Simulation summary

skippenite (Bi2TeSe2) (R-3m) | vdW-DF-cx | enthalpy of formation: -0.3 eV per atom [measured: formation enthalpy -128 kJ/mol]
GaMgY (#189) | r2SCAN+rVV10 | enthalpy of formation: -0.6 eV per atom
Al₃₁Ge₁₆BiTe₁₆ (#3) | HSEsol | enthalpy of formation: -0.2 eV per atom
FeNiSiO₄ (#62) | r2SCAN+U | enthalpy of formation: -2.1 eV per atom
HgRh₂Mg₃ (#12) | r²SCAN | enthalpy of formation: -0.4 eV per atom
paraelectric NbLiO₃ | r2SCAN+rVV10 | enthalpy of formation: -2.8 eV per atom [measured: NbLiO3 (hexagonal, R3c): formation enthalpy -1365.2 kJ/mol (298 K)]
NbScC₂ (#166) | r²SCAN | enthalpy of formation: -0.7 eV per atom
La3Ni2Sn3 (Cmcm) | r²SCAN | enthalpy of formation: -0.7 eV per atom